B2GP-PLYP-D3(BJ)//ωB97X-D3(BJ) run on the gas-phase dissociative ionization e⁻ + Cu(nacnac)(SMe2) → Cu(SMe2) + nacnac⁺ (rearranged) + 2 e⁻, nacnac: N,N'-dimethyl-2,4-pentanediiminato (remark: not checked against measurements) finished: thermochemical threshold Eth(0 K) = 8.59 eV
CCSD(T)//ωB97X-D3(BJ) run on gas-phase dissociative ionization e⁻ + MoO2(NEtMe) → MoO2 + NEtMe⁺ (rearranged) + 2 e⁻ (remark: not checked against measurements; some of this molecule's thresholds have a large triples correction) finished: thermochemical threshold Eth(0 K) = 9.28 eV
ωB97M-V//ωB97X-D3(BJ) run on gas-phase dissociative ionization e⁻ + Mo(NMe2)2 → Mo(NMe2) + NMe2⁺ (rearranged) + 2 e⁻ (remark: not checked against measurements) finished: thermochemical threshold Eth(0 K) = 8.87 eV
CCSD(T)//ωB97X-D3(BJ) run on electron-induced dipolar dissociation of gaseous NbF4Cl into Cl⁻ and NbF4⁺ (remark: not checked against measurements) finished: thermochemical threshold Eth(0 K) = 8.29 eV
PBE0-D3(BJ)//ωB97X-D3(BJ) run on the gas-phase ion-pair formation e⁻ + TiCl(NMe2)2 → TiCl(NMe2)⁻ + NMe2⁺ (rearranged) + e⁻ (remark: not checked against measurements; a ground state's spin is unsure) finished: thermochemical threshold Eth(0 K) = 8.74 eV
B2GP-PLYP-D3(BJ)//ωB97X-D3(BJ) run on gas-phase dissociative ionization e⁻ + GeF(hmds) → Ge(hmds)⁺ + F + 2 e⁻, hmds: bis(trimethylsilyl)amido (remark: not checked against measurements) finished: thermochemical threshold Eth(0 K) = 11.17 eV
B2GP-PLYP-D3(BJ)//ωB97X-D3(BJ) run on electron-induced charge-separating dissociation of the isolated LaCl3(THF) complex into LaCl3⁻ and THF⁺, with the electron scattered, thf: tetrahydrofuran (remark: not checked against measurements) finished: thermochemical threshold Eth(0 K) = 9.35 eV
PBE0-D3(BJ)//ωB97X-D3(BJ) run on gas-phase dissociative ionization e⁻ + ZrCl3(hmds) → ZrCl2(hmds) + Cl⁺ + 2 e⁻, hmds: bis(trimethylsilyl)amido (remark: not checked against measurements) finished: thermochemical threshold Eth(0 K) = 17.92 eV
CCSD(T)//ωB97X-D3(BJ) run on electron-induced ion-pair dissociation of gaseous WOF4(AsH3) into AsH3⁺ and WOF4⁻ (remark: not checked against measurements; some of this molecule's thresholds have a large triples correction) finished: thermochemical threshold Eth(0 K) = 7.64 eV
r2SCAN-D4//ωB97X-D3(BJ) run on gas-phase DEA of SnH3(hmds) releasing the bis(trimethylsilyl)amide anion and neutral SnH3, hmds: bis(trimethylsilyl)amido (remark: not checked against measurements) finished: thermochemical threshold Eth(0 K) = 0.66 eV
CCSD(T)//ωB97X-D3(BJ) run on gas-phase dissociative ionization e⁻ + Htriaz → (CH3)2CHNN⁺ (as loosely held pieces) + NHiPr + 2 e⁻, parent molecule: 1,3-diisopropyltriazene finished: thermochemical threshold Eth(0 K) = 8.38 eV
r2SCAN-D4//ωB97X-D3(BJ) run on gas-phase dissociative ionization e⁻ + Co(C2Me2)(CO)2(NO) → Co(C2Me2)(CO)(NO) + CO⁺ + 2 e⁻, C2Me2: 2-butyne (remark: not checked against measurements) finished: thermochemical threshold Eth(0 K) = 14.80 eV